First-principles data

GGA-PBEsol run on Sr2AlNbO6 (P4/mmm, No. 123) (remark: doubtful) finished: hole effective mass (harmonic mean over directions) = 1.239 mₑ